CaCuSb (P63/mmc), Sr substituting for Ca, 1 in 8 by PBEsol -> density of electronic states g(E) within roughly 0.4 eV on either side of the Fermi level 0.196 states/eV per atom
MnI4 (manganese iodide) (P-1) by SOGGA11 (remark: doubtful: the moment doesn't fit the electron count, so bands are partly filled on this k-mesh) -> largest atomic spin magnetic moment 3.105 Bohr magnetons
SrV3O7 (Pmmn) by DD-r²SCANH -> calculated maximum gap around the Fermi energy 4.454 eV, calculated energy gap between occupied and unoccupied states 4.454 eV, largest atomic spin magnetic moment 1.041 Bohr magnetons
natisite-type Na2TiGeO5, neutral vacancy on the Ti sublattice (V(Ti)), vs. pure elements, 36 atoms/cell by vdW-DF (remark: doubtful: it includes the strain energy of another functional's geometry) -> defect formation enthalpy ΔH_f 15.25 eV
Sn3Sb2As(001) surface (I4/mmm), d_slab = 17.9 Å by PBEsol -> surface energy σ 0.33 J/m2
Mo3VS5Se3 (P3m1), neutral vacancy on the S sublattice (v(S)) (site 2 of 5), vs. pure elements, 36 atoms/cell by MACE-MPA-0 (machine-learned potential) (remark: doubtful: it includes the strain energy of another functional's geometry) -> defect formation enthalpy ΔH_f 2.36 eV
RuNiCu2 (R3m) by r²SCAN -> V/N 11.9 Å^3/atom
Sc-Ag-Zn compound ScAg2Zn (Cmcm) by PET-OMat-S (machine-learned potential) -> V/N 18.3 Å^3/atom